At the r2SCAN+rVV10 level, a 6-atom Sb cluster on bare Si(100), with buckled dimers (p(2×2)) (lowest flat-lying form) shows a shortest Sb-Sb distance within the cluster of 2.89 Å, a shortest distance to a surface Si atom of 2.60 Å, a net Bader charge on the cluster of -0.06 e, a net Hirshfeld spin moment on the cluster of 0.0 μB and an adhesion energy against the free cluster frozen in this shape (positive if bound) of 12.19 eV.

At the PBEsol level, a 3-atom Sb cluster on θ-TaN(0001) with a full layer of NH in the sites of the next N (lowest-energy 3D or upright configuration) (remark: an idealized termination) shows a shortest Sb-Sb distance within the cluster of 2.73 Å, a shortest distance to a surface H atom of 2.79 Å, a net Bader charge on the cluster of -0.20 e, a net Hirshfeld spin moment on the cluster of 1.1 μB and an adhesion energy against the free cluster frozen in this shape (positive if bound) of 0.41 eV.